Cd₄TeSe₂S (space group Pm) | PET-OMAD-S+D3(BJ) (machine-learned potential) | E_mix (ref. Cd₂SeS and Cd₂TeSe, both P3m1) 1.238 meV/atom